* ordered BaTe₀.₆S₀.₂Se₀.₂ (Cm), +1.8% shear, axes [001] and [010]: DFT-HSE06 mean NN distance 3.334 Å, shortest Ba–X distance (X in the first shell) 3.242 Å, distance from barium to the furthest atom in its first coordination sphere 3.541 Å
* ordered Mg₀.₈Zn₀.₂S₀.₄Se₀.₆ (Imm2), under biaxial strain of +1.5% in the (001) plane, other dimensions fixed: DFT (LDA) calculated smallest direct gap 2.070 eV
* TiZrHfBa₃O₉ (P3m1), ε_biax = +2% in the (0001) plane: DFT-HSE06 lowest zone-center optical phonon frequency (negative if imaginary) 53.95 1/cm
* BaTe₃ (C2/m): DFT-PBEsol calculated band gap Eg 0.00 eV
* ordered Mg₀.₂Cd₀.₈O (I-4): DFT-r2SCAN electron effective mass m* 0.15 m₀
* ordered In₀.₂₅Al₀.₇₅Sb (Cm): OFR2 (remark: doubtful: it includes the strain energy of another functional's geometry) E_f -0.20 eV per atom
* CdAs₂ (I4₁22): DFT-r2SCAN Voigt–Reuss–Hill shear modulus 22.03 GPa, Young's modulus (Voigt–Reuss–Hill average) 56.81 GPa, elastic constant C11 52.92 GPa, elastic constant C12 38.93 GPa, elastic constant C13 34.27 GPa, elastic constant C33 92.44 GPa
* V₂HfSi₆ (C222): PET-OMat-S (machine-learned potential) bulk modulus B 160 GPa